Calculated properties

When a sheet of VTe2 is calculated with PBE+D3(BJ), the net moment is 0.2 μB/atom.
When a free-standing 2D crystal of CoO$_{2}$ (bilayer, one layer rotated by 180°, O directly above O) is calculated with DFT-LDA, the net moment is 0.3 μB/atom.